We ran WC on Ru<sub>2</sub>GeSi (space group P4/mmm) ((110) plane strained biaxially by +2%) and found that its density of states within about 0.2 eV of the Fermi level is 0.180 states/eV per atom and its mean Fermi velocity is 7.524 10⁵ m/s.
When L1₁-ordered PtCu (ε_[0001] = -1%, uniaxial) is calculated with PBE, the density of states within about 0.2 eV of the Fermi level is 0.447 states/eV per atom, the mean Fermi velocity is 7.141 10⁵ m/s, the energy relative to the unstrained cell is 1.162 meV/atom and the uniaxial stress, positive in tension is -2.688 GPa.
When V<sub>2</sub>C (space group P-3m1) is calculated with PBE, the density of states within about 0.2 eV of the Fermi level is 0.523 states/eV per atom, the mean Fermi velocity is 1.957 10⁵ m/s, the resistivity times mean free path, ρλ (mean over directions) is 25.34 10⁻¹⁶ Ω m² and the resistivity times mean free path, ρλ (in the basal plane) is 25.94 10⁻¹⁶ Ω m².
We ran PW91 on Zr<sub>2</sub>NS (space group R-3m) and found that its density of states within about 0.2 eV of the Fermi level is 0.387 states/eV per atom and its mean Fermi velocity is 5.661 10⁵ m/s.
When ScGe<sub>2</sub>BiSe<sub>5</sub> (space group P3m1) is calculated with LDA, the density of states within about 0.2 eV of the Fermi level is 0.224 states/eV per atom.
When RhAl<sub>3</sub> (space group R-3m) is calculated with LAK, the density of states within about 0.2 eV of the Fermi level is 0.431 states/eV per atom and the mean Fermi velocity is 6.261 10⁵ m/s.
We ran revPBE on L12 Pd3Au (space group Pm-3m) and found that its density of states within about 0.2 eV of the Fermi level is 1.271 states/eV per atom and its mean Fermi velocity is 2.815 10⁵ m/s.
When Li<sub>2</sub>FeCuO<sub>4</sub> (space group I-4m2) (ε_[001] = -1%, uniaxial) is calculated with PBEsol, the density of states within about 0.2 eV of the Fermi level is 0.555 states/eV per atom, the spin polarisation near the Fermi level is -23.74 %, the largest spin moment on one atom is 2.797 μB, the energy relative to the unstrained cell is 0.281 meV/atom and the uniaxial stress, positive in tension is -1.020 GPa.